First-principles data

ωB97X-D3(BJ) run on homogeneous gas-phase silylation step ReCl₅ + Si₂H₆ → Re(SiH₃)Cl₄ + SiH₃Cl finished: d(Re-Cl) for the reacting bond of reactant 1 = 2.29 Å, Mayer's bond order for the reacting rhenium-chlorine bond in the first-listed reactant = 1.04, Re partial charge in the first reactant (Hirshfeld scheme) = 0.46 e, Si-Si bond length (reacting bond, second reactant) = 2.33 Å, Mayer bond order of the reacting Si–Si bond in the second reactant = 0.95, q(Si) (Hirshfeld, reacting atom of reactant 2) = 0.2 e
ωB97X-D3(BJ) run on reaction of ReCl₅ with N₂H₄ to form Re(NH₂NH)Cl₄ and HCl in the gas phase finished: d(Re-Cl) for the reacting bond of reactant 1 = 2.29 Å, Mayer's bond order for the reacting rhenium-chlorine bond in the first-listed reactant = 1.04, Re partial charge in the first reactant (Hirshfeld scheme) = 0.46 e, r(H-N) for the reacting bond of reactant 2 = 1.02 Å, Mayer bond order in reactant 2 of the H–N bond involved in the reaction = 0.99